Calculated properties

Y2ZnIn (space group Fm-3m); hybrid DFT (HSE06); near-Fermi-level density of states (DOS, window half-width ≈ 0.4 eV) 0.519 states/eV per atom
SrMg5 (space group #123), point defect V_Sr^{0}, 54-atom cell; DFT (r2SCAN); near-Fermi-level density of states (DOS, window half-width ≈ 0.4 eV) 0.483 states/eV per atom
Ta2CoAl3 (space group #166); hybrid DFT (HSE06); near-Fermi-level density of states (DOS, window half-width ≈ 0.4 eV) 0.508 states/eV per atom
YScSb2 (space group #166); optB88-vdW; near-Fermi-level density of states (DOS, window half-width ≈ 0.4 eV) 0.175 states/eV per atom
L21 ScPd2Ga, point defect Pb_Ga, 25% Pb; HISS; near-Fermi-level density of states (DOS, window half-width ≈ 0.4 eV) 0.355 states/eV per atom
Rh4NiSi2 (space group R-3m); r2SCAN+rVV10; near-Fermi-level density of states (DOS, window half-width ≈ 0.4 eV) 0.731 states/eV per atom
Bi2Pd (space group #225); DFT-PBEsol; near-Fermi-level density of states (DOS, window half-width ≈ 0.4 eV) 0.379 states/eV per atom
C14 NbMn2; hybrid DFT (HSE06); near-Fermi-level density of states (DOS, window half-width ≈ 0.4 eV) 0.853 states/eV per atom